DFT results

Task: estimate the PBE result for the (11-20) TiAl surface in P-6m2 (thickness t = 7.1 Å).
Answer: vacuum work function 3.45 eV

Task: estimate the HSE06@PBE result for La2OSe2 in Pnma.
Answer: theoretical VBM–CBM gap 2.69 eV

Q: What does optB86b-vdW give for the (110) Ru2PtNi surface in Pmmm (thickness t = 6.5 Å)?
A: The density of states within about 0.2 eV of the Fermi energy is 1.528 states/eV per atom.

Q: What does PBE give for Co9Cu in Amm2?
A: The atomic volume is 11.0 A^3/atom.